Compound  System  Functional  Remark  Host-band free-carrier density normalised to the dopant density
Al-site-doped AlN (P63mc, [Si]/([Si]+[Al]) = 2.78%, N_Si = 1.3×10²¹ cm⁻³)  q = 0 dopants in a periodic supercell, undoped-host r2SCAN lattice parameters, site symmetry C_s, scalar-relativistic  HSE06 on r2SCAN geometries  not checked against measurements; another form is close in energy, and other methods may prefer it; one dopant per cell can't show mixed charge states  0.00
rutile GeO₂:Mo (P42/mnm) with Mo_Ge on 2.08% of Ge sites, 7.5×10²⁰ cm⁻³  periodic dopants in the neutral charge state, lattice vectors of the r2SCAN-relaxed undoped host, spin-orbit effects omitted  DFT-r2SCAN  not checked against measurements; one dopant per cell can't show mixed charge states  0.00
Zn-site-doped ZnO (P63mc, [Ge]/([Ge]+[Zn]) = 6.25%, N_Ge = 2.6×10²¹ cm⁻³)  q = 0 dopants in a periodic supercell, undoped-host r2SCAN lattice parameters, site symmetry C_s, scalar-relativistic  LAK on r2SCAN geometries  not checked against measurements; one dopant per cell can't show mixed charge states  0.00
orthorhombic Pmc2₁ MgZnO₂ with Hf at 2.6×10²¹ cm⁻³ on 12.5% of Zn sites  neutral dopants arranged periodically in an ordered alloy, fixed undoped r2SCAN cell, without spin-orbit interaction  HSE06 on r2SCAN geometries  not checked against measurements; the host is distorted throughout the cell; one dopant per cell can't show mixed charge states  0.00